Computed values

We ran PBEsol on the band of the O-H stretch of OH bonded to Si (3 modes per cell) at the reacting site after the step O-H* + SiMe3(NMe2) → O-SiMe3* + HNMe2 on Si(111), with one OH on each top Si atom (1.2 nm² cell) (remark: not checked against measurements; an idealized termination; the product may have lower forms) and found that its integrated IR absorption intensity per cell, polarised along the surface normal is 83 km/mol.

When the band of the antisymmetric N-C stretch of CH3 bonded to N (3 modes per cell) at the reacting site after the step B-O-H* + Hf(NMe2)4 → B-O-Hf(NMe2)3* + HNMe2 (earlier: BCl3 binds at O-H and loses Cl as HCl, then H2O replaces the grafted group's Cl with OH, releasing HCl (twice)) on Q³ α-cristobalite SiO2(101) surface (4.9 SiOH nm⁻²) (1.6 nm² per periodic cell) is calculated with r²SCAN+rVV10 (remark: not checked against measurements; the product may have lower forms), the integrated IR absorption intensity per cell, polarised along the surface normal is 23 km/mol.

When the band of the scissor of NH2 bonded to Si (2 modes per cell) at the reacting site after the step N-H* + Ru(EtCp)(dmpd) → N-Ru(EtCp)* + Hdmpd (dmpd = 2,4-dimethylpentadienyl) on β-Si3N4(0001) covered with NH2 (6.0 nm⁻²) and NH (6.0 nm⁻²) (1.5 nm² per periodic cell) is calculated with PBEsol (remark: not checked against measurements; the product may have lower forms), the integrated IR absorption intensity per cell, polarised along the surface normal is 11 km/mol.

When the band of the rock of NH2 bonded to Al (6 modes per cell) at the reacting site before the step N-H* + MoO2Cl2 → N-MoO2Cl* + HCl on AlN(10-10), with one NH2 on each top Al and one H on each top N (0.9 nm² cell) is calculated with PBEsol (remark: not checked against measurements), the integrated IR absorption intensity per cell, polarised along the surface normal is 92 km/mol.